Simulation summary

The reaction W-O + H2 → W-H + H-O of one molecule with one W-O bond in WO₃ in the amorphous state (at one 1.83 Å bond picked as typical, with the attacked W bonded to 6 O, and the leaving O to 2 W at an angle of 112° to the bond) was studied in PBE0-D3(BJ) on r2SCAN+rVV10 geometries (remark: a learned potential made the glass; its cells are open ones, with large voids), where its calculated gap of the cell at Γ (before the molecule comes) equals 4.34 eV and its calculated gap of the cell at Γ (with the molecule beside it, before it reacts) equals 4.34 eV. The reaction Si-O + HBr → Si-Br + H-O of one molecule with one Si-O bond in La₂Si₂O₇ in the amorphous state (at one 1.61 Å bond picked for a low transition state, with the attacked Si bonded to 4 O, and the leaving O to 1 Si and 2 La at angles of 97° and 113° to the bond) was studied in r2SCAN+rVV10 (remark: a learned potential made the glass; the molecule splits at another bond first; the attacked bond doesn't fully break), where its calculated gap of the cell at Γ (in the product) equals 4.35 eV. The reaction In-O + H2S → In-SH + H-O of one molecule with one In-O bond in amorphous In2O3 (at one 2.36 Å bond picked for a low transition state, with the attacked In bonded to 6 O, and the leaving O to 4 In at angles of 93°, 93° and 134° to the bond) was studied in PBE0-D3(BJ) on r2SCAN+rVV10 geometries (remark: a learned potential made the glass), where its calculated gap of the cell at Γ (before the molecule comes) equals 2.79 eV. Within PBE0-D3(BJ) on r2SCAN+rVV10 geometries, the reaction Hf-O + NH3 → Hf-NH2 + H-O of one molecule with one Hf-O bond in La₂Hf₂O₇ in the amorphous state (at one 1.99 Å bond picked for a low product, with the attacked Hf bonded to 5 O, and the leaving O to 2 Hf and 2 La at angles of 95°, 124° and 127° to the bond) (remark: a learned potential made the glass) is found to have a calculated gap of the cell at Γ (before the molecule comes) of 5.87 eV. Within PBE0-D3(BJ) on r2SCAN+rVV10 geometries, the reaction Sr-O + H2 → Sr-H + H-O of one molecule with one Sr-O bond in amorphous SrTiO3 (at one 2.55 Å bond picked for a low transition state, with the attacked Sr bonded to 8 O, and the leaving O to 2 Ti and 2 Sr at angles of 99°, 118° and 155° to the bond) (remark: a learned potential made the glass; reducing the cations instead may be far more favourable; the attacked bond doesn't fully break) is found to have a calculated gap of the cell at Γ (at the transition state) of 5.52 eV and a calculated gap of the cell at Γ (in the product) of 4.85 eV. The reaction Ta-O + HBr → Ta-Br + H-O of one molecule with one Ta-O bond in Ta₂O₅ in the amorphous state (at one 1.93 Å bond picked as typical, with the attacked Ta bonded to 5 O, and the leaving O to 2 Ta at an angle of 135° to the bond) was studied in PBE0-D3(BJ) on r2SCAN+rVV10 geometries (remark: a learned potential made the glass; the molecule falls apart with next to no barrier; the attacked bond doesn't fully break), where its calculated gap of the cell at Γ (in the product) equals 5.05 eV. The reaction Si-O + HCl → Si-Cl + H-O of one molecule with one Si-O bond in Si₄O₅N₂ in the amorphous state (at one 1.64 Å bond picked for a low transition state and for a low product, with the attacked Si bonded to 3 O and 1 N, and the leaving O to 2 Si at an angle of 94° to the bond) was studied in PBE0-D3(BJ) on r2SCAN+rVV10 geometries (remark: a learned potential made the glass), where its calculated gap of the cell at Γ (before the molecule comes) equals 5.80 eV, its calculated gap of the cell at Γ (with the molecule beside it, before it reacts) equals 5.82 eV, its calculated gap of the cell at Γ (at the transition state) equals 5.96 eV and its calculated gap of the cell at Γ (in the product) equals 5.77 eV. Within PBE0-D3(BJ) on r2SCAN+rVV10 geometries, the reaction P=O + H2 → P(H)-OH of one molecule with one P=O bond in P-doped silica glass (PSG, atomic P/Si = 1/8, Si₃₂P₄O₇₄ supercell) (at one 1.45 Å bond picked for a low transition state, with the attacked P bonded to 4 O, and the double bond's O to 1 P) (remark: the glass is a bond-switching model; the highest of 2 saddles; a higher saddle may lie on the way) is found to have a calculated gap of the cell at Γ (at the transition state) of 7.23 eV.